Simulation summary

CaZn3 (Pm-3m, No. 221) by r²SCAN => calculated Eg 0.00 eV
cubic BAs (F-43m) by DD-RSH-CAM => calculated minimum vertical band gap 4.125 eV; vs measured: smallest direct gap 4.12 eV (298 K, ellipsometry)
stannite Cu2HgGeTe4 (I-42m) by r²SCAN => volume per atom 28.7 Å³/atom
Al2Se4Te (I4/m, No. 87), under 1 GPa pressure by GGA-PBEsol (remark: without LO-TO splitting) => highest Γ-point phonon frequency 406 1/cm
SrPbSn2O6 (R3), -1.6% uniaxial strain along [0001] by GGA-PBEsol => static εr 15.2
C (Fd-3m, No. 227), under uniaxial strain of +2.4% in the [111] direction by LDA (remark: without LO-TO splitting) => highest Γ-point phonon frequency 1315 1/cm; vs measured: unstrained C (diamond, Fd-3m): highest zone-centre phonon 1332 cm⁻¹ (single crystal, T2g, Raman)
Ga2Se2Te (R-3m, No. 166), -0.5% (0001) biaxial strain by rVV10 (remark: without LO-TO splitting) => highest Γ-point phonon frequency 216 1/cm
Au4Ni3 (I4/mmm, No. 139) by GGA-PBEsol => density 16.14 g cm⁻³, mean nearest-neighbour (NN) spacing 2.561 angstrom, unit-cell parameter a 2.823 angstrom, lattice constant c 24.88 angstrom, mean distance between the Ni site and its first-shell neighbors 2.661 angstrom
VPt2S6 (C2/m), on the lattice of SnPt2S6 by HSE06+D3(BJ) => calculated Eg 0.00 eV
Cd2HgMg3S6 (P3m1, No. 156) by GGA-PBEsol => Debye temperature from elastic constants 240.0 K
As4CsRbV2 (F-43m, No. 216) by PET-MAD-S 1.6 (machine-learned potential) => longitudinal wave velocity of the polycrystalline aggregate 3.636 km s⁻¹, polycrystalline transverse sound velocity 0.952 km s⁻¹, Debye temperature from elastic constants 97.85 K
Y3AgZn2 (P-3m1) by HSE => formation energy -0.38 eV atom⁻¹